Calculated properties

BaMgZn (No. 14) by DFT (r2SCAN) → ω_p 2.08 eV, RMS Fermi velocity 2.83 ×10⁵ m/s, product of resistivity and mean free path 35.5 ×10⁻¹⁶ Ω m², minimum plasma frequency 1.88 eV, largest principal value of ω_p 2.22 eV, best-axis ρλ 31.4 ×10⁻¹⁶ Ω m²